{"compound": "TaNb14V", "space_group": "P4/mmm", "method": "r2SCAN meta-GGA", "states at Fermi level with spin-orbit coupling [per eV per atom]": 1.19, "cohesive energy with spin-orbit coupling [eV/atom]": 6.31}
{"compound": "Ba₂PtZn₆Al", "space_group": "#166", "method": "r2SCAN meta-GGA", "states at Fermi level with spin-orbit coupling [per eV per atom]": 0.43}